DFT results

Cu₄In₂SbSn (Pm) | HSE06 hybrid DFT | atomic volume: 18.4 Å3/atom
Nb₅Ti₂ (R3̄m) | MACE-MPA-0 (machine-learned potential) | E_form: 0.01 eV per atom
ordered Ga₀.₆₂₅Al₀.₃₇₅Te₀.₁₂₅Se₀.₈₇₅ (P3m1), at 1.5 GPa | HSE06+D3 | calculated direct band gap: 1.473 eV | directionally averaged hole effective mass (harmonic mean): 0.273 m_0
ordered Ca₄Mg₂.₅Zn₀.₅ (Cmmm), at 1 GPa | DFT-LDA | calculated energy gap: 0.00 eV